{"formula": "Ga2SeSTe", "sg": "Cc", "xc": "HSE06", "calculated E_g (direct) [eV]": 2.832}